Calculated properties

| Crystal | Symmetry | System | Theory | Remark | Result |
|---|---|---|---|---|---|
| Ge | - | (V_Ge–V_Ge) defect complex, net spin 2 μB at charge -2 and 1 μB at charge -3 | hybrid DFT (HSE06) | the spin is unsure; a lower electronic state was found; less sure for a partly filled level | configuration-coordinate difference ΔQ between the q = -2 and q = -3 equilibrium geometries 2.48 amu^½ Å; largest atom displacement on changing charge state, -2/-3 0.09 angstrom |
| 4H-SiC | P63mc | Be on Si's site next to Mg on Si's site, on the hexagonal site of Si and the hexagonal site of Si, net spin 2 μB at charge 0 and 1 μB at charge -1, in a metastable form at charge -1 | HISS | the spin is unsure | configuration-coordinate difference ΔQ between the q = 0 and q = -1 equilibrium geometries 0.85 amu^½ Å; largest atom displacement on changing charge state, 0/-1 0.08 angstrom |
| A-type La₂O₃ | - | Sb_La defect, net spin 0 μB at charge +2 and 1 μB at charge +1, in a metastable form at charge +2 | HISS | one charge is never the lowest (negative U) | configuration-coordinate difference ΔQ between the q = +2 and q = +1 equilibrium geometries 4.48 amu^½ Å; largest atom displacement on changing charge state, +2/+1 0.41 angstrom |
| monoclinic HfO₂ | P2₁/c | (Lu_Hf–F_O) defect complex, on the O site with 3 Hf neighbours at a mean 2.08 Å, net spin 1 μB at charge +1 and 0 μB at charge 0 | DD-r2SCAN | - | configuration-coordinate difference ΔQ between the q = +1 and q = 0 equilibrium geometries 3.53 amu^½ Å; largest atom displacement on changing charge state, +1/0 0.17 angstrom |
| zinc-blende SiGe | F-43m | P on Si's site next to a vacancy of Si, an ordered alloy, net spin 1 μB at charge 0 and 2 μB at charge -1 | hybrid DFT (HSE06) | the spin is unsure; the same atoms are lower as another defect | configuration-coordinate difference ΔQ between the q = 0 and q = -1 equilibrium geometries 3.88 amu^½ Å; largest atom displacement on changing charge state, 0/-1 0.23 angstrom |
| zinc-blende SZn | - | Ge_Zn defect, net spin 1 μB at charge +1 and 0 μB at charge 0 | HISS | - | configuration-coordinate difference ΔQ between the q = +1 and q = 0 equilibrium geometries 2.31 amu^½ Å; largest atom displacement on changing charge state, +1/0 0.17 angstrom |
| sapphire (Al₂O₃) | - | Taᵢ defect, net spin 2 μB at charge -1 and 1 μB at charge -2, in a metastable form at charge -2 | hybrid DFT (HSE06) | one charge is never the lowest (negative U); the spin is unsure | configuration-coordinate difference ΔQ between the q = -1 and q = -2 equilibrium geometries 1.67 amu^½ Å; largest atom displacement on changing charge state, -1/-2 0.14 angstrom |
| beta-Ga2O3 | C2/m | Be on Ga's site, on the Ga site with 4 O neighbours at a mean 1.84 Å, net spin 1 μB at charge 0 and 0 μB at charge -1 | hybrid DFT (HSE06) | - | configuration-coordinate difference ΔQ between the q = 0 and q = -1 equilibrium geometries 2.72 amu^½ Å; largest atom displacement on changing charge state, 0/-1 0.32 angstrom |
| O vacancy near the interface of amorphous HfO₂ on monolayer MoS₂ | - | 5.0 Å into the amorphous HfO2 from interface 2, at a site bonded to 3 Hf | HSE06+D3(BJ) | one site in one model; one charge is only metastable; the defect moves or rebonds away from this site; not converged with the cell's size; a lower structure may be missing; this method missed its lab check; includes rebonding | configuration-coordinate difference ΔQ between the +2 and 0 charge states 17.8 amu^½ Å |
| Si | - | (C_Si–Bi_Si) defect complex, net spin 1 μB at charge 0 and 0 μB at charge -1 | DFT (r2SCAN) | - | configuration-coordinate difference ΔQ between the q = 0 and q = -1 equilibrium geometries 1.21 amu^½ Å; largest atom displacement on changing charge state, 0/-1 0.21 angstrom |
| c-BN | - | substitutional vanadium impurity at the boron site, net spin 0 μB at charge +2 and 1 μB at charge +1 | HISS | - | configuration-coordinate difference ΔQ between the q = +2 and q = +1 equilibrium geometries 0.56 amu^½ Å; largest atom displacement on changing charge state, +2/+1 0.05 angstrom |
| CaF2 | Fm-3m | La on Ca's site, net spin 1 μB at charge 0 and 0 μB at charge -1, in a metastable form at charge 0 | DFT (r2SCAN) | - | configuration-coordinate difference ΔQ between the q = 0 and q = -1 equilibrium geometries 2.08 amu^½ Å; largest atom displacement on changing charge state, 0/-1 0.19 angstrom |
| GaN | - | (V_Ga–Mg_Ga) defect complex, net spin 0 μB at charge 0 and 1 μB at charge -1, in a metastable form at charge -1 | DD-r2SCAN | - | configuration-coordinate difference ΔQ between the q = 0 and q = -1 equilibrium geometries 2.24 amu^½ Å; largest atom displacement on changing charge state, 0/-1 0.17 angstrom |
| rutile SnO2 | P42/mnm | Mg on Sn's site, net spin 2 μB at charge 0 and 1 μB at charge -1 | DFT (r2SCAN) | the spin is unsure; depends on the cell's size | configuration-coordinate difference ΔQ between the q = 0 and q = -1 equilibrium geometries 0.72 amu^½ Å; largest atom displacement on changing charge state, 0/-1 0.02 angstrom |
| low quartz (O₂Si) | - | (Liᵢ–N_O) defect complex, net spin 1 μB at charge -1 and 0 μB at charge -2, in a metastable form at charge -2 | DD-r2SCAN | one charge is never the lowest (negative U); the pair isn't bound at some charges | configuration-coordinate difference ΔQ between the q = -1 and q = -2 equilibrium geometries 4.85 amu^½ Å; largest atom displacement on changing charge state, -1/-2 0.53 angstrom |
| an N vacancy near the interface of SiO2 on GaN(1-100) | - | 1.8 Å into the GaN from interface 2, at a site bonded to 4 Ga | hybrid DFT (HSE06) | one site in one model; a metastable level; the defect moves or rebonds away from this site; its rebonding leaves an atom further out short of a bond; not converged with the cell's size; a charge may be bound only by the small cell; this method missed its lab check; includes rebonding | configuration-coordinate difference ΔQ between the +3 and +2 charge states 6.3 amu^½ Å |
| β-N₄Si₃ | - | (Si_N–Mg_Si) defect complex, on the N site with 3 Si neighbours at a mean 1.74 Å, net spin 1 μB at charge +2 and 0 μB at charge +1, in a metastable form at charge +1 | HISS | it has rearranged away from the named sites | configuration-coordinate difference ΔQ between the q = +2 and q = +1 equilibrium geometries 2.29 amu^½ Å; largest atom displacement on changing charge state, +2/+1 0.23 angstrom |
| wurtzite AlN | P63mc | Li on Al's site, net spin 1 μB at charge -1 and 0 μB at charge -2 | HISS | - | configuration-coordinate difference ΔQ between the q = -1 and q = -2 equilibrium geometries 1.24 amu^½ Å; largest atom displacement on changing charge state, -1/-2 0.27 angstrom |
| anatase O₂Ti | - | N_O defect, net spin 0 μB at charge +1 and 1 μB at charge 0, in a metastable form at charge +1 | DD-r2SCAN | one charge is never the lowest (negative U); a lower electronic state was found | configuration-coordinate difference ΔQ between the q = +1 and q = 0 equilibrium geometries 1.73 amu^½ Å; largest atom displacement on changing charge state, +1/0 0.17 angstrom |
| near-interfacial H_i defect in the a-Al₂O₃/single-layer MoS₂ heterostructure | - | 5.7 Å into the amorphous Al2O3 from interface 2, bonded to 1 O at charge +1, bonded to 2 Al at charge -1 | HSE06+D3(BJ) | one site in one model; one charge is only metastable; its depth differs with its charge; this method missed its lab check; includes rebonding | configuration-coordinate difference ΔQ between the +1 and 0 charge states 4.8 amu^½ Å |
| AsGa | - | (V_As–Si_As) defect complex, net spin 0 μB at charge 0 and 1 μB at charge -1 | hybrid DFT (HSE06) | one charge is never the lowest (negative U) | configuration-coordinate difference ΔQ between the q = 0 and q = -1 equilibrium geometries 5.45 amu^½ Å; largest atom displacement on changing charge state, 0/-1 0.60 angstrom |
| MgO | - | Co_Mg defect, net spin 1 μB at charge +2 and 0 μB at charge +1 | DD-r2SCAN | the spin is unsure; a lower electronic state was found | configuration-coordinate difference ΔQ between the q = +2 and q = +1 equilibrium geometries 0.98 amu^½ Å; largest atom displacement on changing charge state, +2/+1 0.06 angstrom |
| HfZrO4 | Pc | vacancy of Hf, net spin 1 μB at charge -1 and 0 μB at charge -2 | hybrid DFT (HSE06) | - | configuration-coordinate difference ΔQ between the q = -1 and q = -2 equilibrium geometries 2.75 amu^½ Å; largest atom displacement on changing charge state, -1/-2 0.25 angstrom |
| interstitial H near the HfSiO₄/Si(001) interface | - | 6.8 Å into the amorphous HfSiO4 from interface 1, the upper (001) face of Si against HfSiO4, bonded to 1 O at charge +1, bonded to 1 Hf at charge -1 | hybrid DFT (HSE06) | one site in one model; this method missed its lab check; includes rebonding | configuration-coordinate difference ΔQ between the +1 and -1 charge states 12.1 amu^½ Å |
| tetragonal O₃SrTi | - | Ag_Ti defect, net spin 0 μB at charge +1 and 1 μB at charge 0 | DFT (r2SCAN) | the same atoms are lower as another defect; one charge is never the lowest (negative U); depends on the cell's size; may include a distortion of the host itself | configuration-coordinate difference ΔQ between the q = +1 and q = 0 equilibrium geometries 2.09 amu^½ Å; largest atom displacement on changing charge state, +1/0 0.14 angstrom |
| rhombohedral perovskite AlLaO₃ | - | Sb_Al defect, net spin 0 μB at charge +2 and 1 μB at charge +1 | DFT (r2SCAN) | one charge is never the lowest (negative U) | configuration-coordinate difference ΔQ between the q = +2 and q = +1 equilibrium geometries 1.63 amu^½ Å; largest atom displacement on changing charge state, +2/+1 0.11 angstrom |
| cubic O₃Y₂ | Ia3̄ | N_O defect, net spin 1 μB at charge +4 and 2 μB at charge +3, in a metastable form at charge +3 | HISS | it has rearranged away from the named sites; one charge is never the lowest (negative U) | configuration-coordinate difference ΔQ between the q = +4 and q = +3 equilibrium geometries 2.83 amu^½ Å; largest atom displacement on changing charge state, +4/+3 0.16 angstrom |
| monoclinic O₂Zr | P2₁/c | Pd_Zr defect, net spin 1 μB at charge -1 and 0 μB at charge -2, in a metastable form at charge -2 | HISS | a lower electronic state was found | configuration-coordinate difference ΔQ between the q = -1 and q = -2 equilibrium geometries 2.13 amu^½ Å; largest atom displacement on changing charge state, -1/-2 0.27 angstrom |
| sinoite (N₂OSi₂) | - | Sc_Si defect, net spin 2 μB at charge +1 and 1 μB at charge 0 | HISS | - | configuration-coordinate difference ΔQ between the q = +1 and q = 0 equilibrium geometries 1.29 amu^½ Å; largest atom displacement on changing charge state, +1/0 0.13 angstrom |
| OZn | - | Sn_Zn defect, net spin 0 μB at charge +2 and 1 μB at charge +1 | DFT (r2SCAN) | one charge would lose its carrier to a band; depends on the cell's size | configuration-coordinate difference ΔQ between the q = +2 and q = +1 equilibrium geometries 0.82 amu^½ Å; largest atom displacement on changing charge state, +2/+1 0.06 angstrom |
| oxygen interstitial near the interface between monoclinic HfO₂(001) and amorphous SiO₂ | - | 0.1 Å into the monoclinic HfO2 from interface 1, bonded to 1 O at charge +2, bonded to 2 Si at charge -2 | hybrid DFT (HSE06) | one site in one model; a metastable level; includes a wider rearrangement of the stack; the defect moves or rebonds away from this site; not converged with the cell's size; its depth differs with its charge; this method missed its lab check; includes rebonding | configuration-coordinate difference ΔQ between the 0 and -1 charge states 24.0 amu^½ Å |
| CdTe | - | Pd_Cd defect, net spin 3 μB at charge +1 and 2 μB at charge 0 | HISS | - | configuration-coordinate difference ΔQ between the q = +1 and q = 0 equilibrium geometries 4.90 amu^½ Å; largest atom displacement on changing charge state, +1/0 0.19 angstrom |